According to r2SCAN, the (103) surface of stannite Cu2MnSnSe4 (I-42m) (ending in half a plane of Mn over Se) has a surface energy σ of 0.61 J/m2.